DFT results

- Sc5Bi4Te (I4/m, No. 87), O_i⁰ defect, 30 atoms per supercell: r²SCAN+D3(BJ) density of states within about 0.4 eV of the Fermi level 0.231 states/eV per atom
- (110) Y2ZrAs3 surface (I4/mmm, No. 139), 5.6 Å thick film: HSE06 (remark: doubtful: it includes the strain energy of another functional's geometry) surface energy 0.69 J/m²
- (010) GaAl2Sb3 surface (Cc, No. 9), 13.0 Å thick film: LDA ionization potential 4.89 eV
- Hf2TaSi2, (100) film, about 14 Å thick (on the ordered crystal's own axes): LDA work function 4.23 eV
- Pd2SeS3 (P21, No. 4), As_Se defect, on 1 of 4 sublattice sites: r²SCAN+rVV10 lattice constant a 5.691 Å, lattice constant b 5.613 Å, lattice constant c 7.115 Å, mean distance from the doped site to its 3 nearest neighbours 2.368 Å, change in volume per atom -4.373 %
- ilmenite NiTiO3 (R-3), Hf substituting for Ni, 1 in 8: r²SCAN0 (remark: not the ground state) calculated widest gap near the Fermi level 3.663 eV, calculated gap between filled and empty levels 0.000 eV, net spin moment of the cell 12 μB, largest spin moment on one atom 1.756 μB
- HfMoSn3Se10 (Cm, No. 8): r²SCAN+rVV10 density of states within about 0.4 eV of the Fermi level 0.296 states/eV per atom
- In3Ga3PSb5 (Cm, No. 8): HISS+SOC calculated widest gap near the Fermi level 0.656 eV, calculated gap between filled and empty levels 0.656 eV
- Ta2W3MoN6 (Cm, No. 8), W_Ta⁰ defect (site 2 of 2), 36 atoms per supercell: HSE06 density of states within about 0.4 eV of the Fermi level 0.395 states/eV per atom
- (100) RbLiZnO2 surface (I-4m2, No. 119), 7.0 Å thick film: PBEsol ionization potential 4.49 eV
- YSc2AlC (P4/mmm, No. 123), Y_Al⁰ defect, 30 atoms per supercell: HSE06 density of states within about 0.4 eV of the Fermi level 0.401 states/eV per atom
- Nb3WMo4 (P4/mmm, No. 123): PBEsol density of states within about 0.4 eV of the Fermi level 0.578 states/eV per atom, shear modulus (Hill average) 98.53 GPa, Young's modulus (Hill average) 261.0 GPa, elastic constant C11 434.3 GPa, elastic constant C12 161.1 GPa, elastic constant C13 153.4 GPa
- (100) Y3GeTe2 surface (Immm, No. 71), 8.4 Å thick film: HISS work function 3.27 eV
- RbTlIn2Cl4 (P2/m): optB88-vdW formation energy -1.40 eV per atom
- Sc8CdGa23 (P4/mmm, No. 123): r²SCAN+SOC density of states within about 0.4 eV of the Fermi level 0.318 states/eV per atom
- Ru5Rh3Pt2 (P3m1): PBEsol density of states within about 0.4 eV of the Fermi level 1.151 states/eV per atom, shear modulus (Hill average) 130.2 GPa, Young's modulus (Hill average) 343.1 GPa, elastic constant C11 538.8 GPa, elastic constant C12 203.3 GPa, elastic constant C13 200.7 GPa